The etch step (*Ge)SiH3 + HCl(g) → *GeH + SiH3Cl(g) (HCl breaking the last Si-Ge back bond) on H-covered Ge(111) with one adatom bound to each topmost Ge (1.25 nm² cell) was studied in transition-state theory on HSE06-D3(BJ)//r2SCAN+rVV10 with a CCSD(T) cluster correction (remark: r2SCAN+rVV10 missed its lab check on barriers), where its base-10 logarithm of the reaction rate in s⁻¹ per unoccupied site, starting from the gaseous reactant at 1 Torr and 25 °C equals -22.8, its base-10 logarithm of the reaction rate in s⁻¹ per unoccupied site, starting from the gaseous reactant at 1 Torr and 250 °C equals -12.1, its base-10 logarithm of the reaction rate in s⁻¹ per unoccupied site, starting from the gaseous reactant at 1 Torr and 600 °C equals -6.3, its common logarithm of the rate coefficient in s⁻¹ for crossing the barrier from the adsorbed state at 25 °C equals -16.4 and its common logarithm of the rate coefficient in s⁻¹ for crossing the barrier from the adsorbed state at 250 °C equals -4.7. Within r2SCAN, an α-In2Se3-type monolayer of In2Se3 (in a form with sixfold metals and the middle anion off-centre, on its own relaxed lattice) (remark: not checked against measurements) is found to have a total energy minus that of the polar structure of 29.11 meV per 5-atom cell. Within r2SCAN+rVV10 on rescaled PBEsol geometries, the C adatom on the (111) surface of Rh (#225) (unreconstructed, with the B step (close-packed, with a triangular microfacet), on the vicinal (332) surface with terraces 12.3 Å wide, one C per 8.0 Å of step) (remark: this method missed its lab check; run without spin, though the metal is nearly magnetic) is found to have a step binding energy (most stable step site vs. most stable terrace site, positive if the step is favored) of 0.30 eV, a change in step energy per unit length on moving C from the terrace to the step of -37 meV/Å, a log₁₀(θ$_{step}$/θ$_{terrace}$) for the most favorable step and terrace sites in the dilute Boltzmann limit at 25 °C of 5.0, a log₁₀(θ$_{step}$/θ$_{terrace}$) for the most favorable step and terrace sites in the dilute Boltzmann limit at 200 °C of 3.1 and a log₁₀(θ$_{step}$/θ$_{terrace}$) for the most favorable step and terrace sites in the dilute Boltzmann limit at 400 °C of 2.2. Rh on the Ce site in cubic CeO$_{2}$ was studied in HSE06, where its no-phonon line energy for hole trapping by the defect in charge state -1 equals 1.90 eV, its Franck–Condon shift for hole capture at charge -1 equals 0.56 eV, its ⟨ħω⟩ (h⁺ capture, initial q = -1) equals 60 meV, its lower limit of the Huang-Rhys parameter for hole capture at q = -1 equals 9.3, its classical barrier for nonradiative hole capture in charge state -1 equals 0.81 eV and its peak emission energy E$_{em}$ for hole capture at charge -1 (if radiative) equals 1.34 eV. Within r2SCAN, an ordered alloy with B substituting for 1 of 8 Al atoms in aluminum nitride (AlN) (#186) (wurtzite structure, neutral Al7BN8 cell of symmetry P3m1, in tension along [0001], other stresses relaxed) (remark: not checked against measurements; the structure may change to another form before the highest stress; earlier instabilities weren't tested; the guest probably rearranges at a first, lower peak) is found to have an ideal tensile strength (a later, higher peak of the true stress) of 34.0 GPa. the aqueous cleavage of the Ti-O bond of TiF3-OSi(OH)3 (a cluster model of a silicate of Ti) by OH⁻ (3 further explicit waters, etchant at 1 mol/L, hydrolysis) was studied in r2SCAN-D4/SMD//B3LYP-D4 (remark: this method missed its lab check; the metal has fewer neighbors than in many solids, so may react far more easily than its film; the metal may hold too few waters; ωB97M-V's barriers on metals are below measured ones; forms with a further bridge, which can be much lower, were left out), where its effective activation Gibbs energy at 25 °C (maximum rise above the lowest preceding minimum, reactants included) equals 30.0 kJ/mol and its log10 of the Eyring rate constant per bond (s⁻¹) at 25 °C and 1 M etchant equals 7.5. wurtzite AlN co-doped with Zn (8.33% of cation sites) and Zr (8.33% of cation sites) ((0001) film at +1% biaxial strain, one quasi-random Al40Zn4Zr4N48 cell, uniform polarization reversal through the layered hexagonal structure) was studied in LDA (remark: not checked against measurements), where its activation barrier for ferroelectric switching equals 261.8 meV per formula unit, its E$_{reversed}$ − E$_{initial}$ (dopants fixed in place) equals -1.1 meV per formula unit and its spontaneous polarization P$_{s}$ (half the switched charge along c) equals 120.3 μC cm⁻². a Si dangling bond (backed by three Si) near the interface of SiO2 on Si(001) (model 3) (0.8 Å into the Si from interface 2, total charge 0, reaction: Si• + NH3 → Si-NH2 + H) was studied in r2SCAN (remark: one path at one site in one model; the bonds that change differ from those named; the released atom ends up bonded, not free; the products have a lower arrangement; not checked against measurements), where its E$_{FS}$ relative to neutral DB + NH$_{3}$(g) equals 0.41 eV.